CsHgTlCl6 (space group P312)
functional: PET-MAD-S 1.6 (machine-learned potential)
B_0: 15 GPa

ReTa2 (space group I4/mmm), in the unit cell of Ta2Cr
functional: HSE06
B_0: 333 GPa

Co7Ti (space group P-6m2)
functional: r2SCAN
remark: doubtful
B_0: 206 GPa

ordered Cd0.25Mg0.75S0.625Te0.375 (space group P3m1)
functional: PET-MAD-S 1.6 (machine-learned potential)
B_0: 48 GPa

Ir7Hg (space group Fm-3m)
functional: PET-OMAD-S (machine-learned potential)
B_0: 305 GPa

PtNi2Ge4 (space group R-3m)
functional: PET-OMat-S (machine-learned potential)
B_0: 124 GPa

HgCuLiSiS4 (space group I-4)
functional: PET-OMat-S+D3(BJ) (machine-learned potential)
B_0: 62 GPa

Ni3Ru4Rh (space group P2/m)
functional: r2SCAN
B_0: 281 GPa

CoNi (space group Pmma), at 20 GPa
functional: PET-OMat-S (machine-learned potential)
B_0: 301 GPa

PbBa (space group P-1)
functional: SevenNet-0 (machine-learned potential)
B_0: 21 GPa

ordered NiIr2Ga0.5Al0.5 (space group P4/mmm)
functional: r²SCAN+rVV10
remark: doubtful
B_0: 268 GPa

La2CoAg (space group P21/m)
functional: PET-OMat-S (machine-learned potential)
remark: doubtful: it relaxed to a cell whose proportions differ from the given one's by over 8%
B_0: 46 GPa